linear response in r2SCAN run on Cs2AgHgBr6 in I4/mmm finished: λ = 0.54
r2SCAN+rVV10 run on orthorhombic PdPt2Tl3 in Cmmm finished: degree of current spin polarization (negative when minority-spin dominated) = 0.0 %, root-mean-square band velocity at EF = 8.58 10⁵ m/s, minimum plasma energy ħω_p over all directions = 3.01 eV, product of bulk resistivity and electron mean free path = 15.7 10⁻¹⁶ Ω m², best-axis resistivity scaling figure of merit ρ0 × λ = 6.9 10⁻¹⁶ Ω m², product of bulk resistivity and mean free path along the least favourable axis = 45.4 10⁻¹⁶ Ω m²